Computed values

## CoPdGe2Si2 (R3m), (11-20) surface, 7.9 Å film
hybrid DFT (HSE06) results
density of states within about 0.2 eV of the Fermi level: 0.287 states/eV per atom